Ag solute at the fcc Cu Σ3 (112)[1-10] STGB, substituted for Cu, areal solute concentration 1.6 atoms/nm² by r2SCAN => d_min(Ag-Cu) 2.54 Å, Bader charge of the Ag solute -0.10 e, expansion normal to the boundary relative to the clean boundary 0.12 Å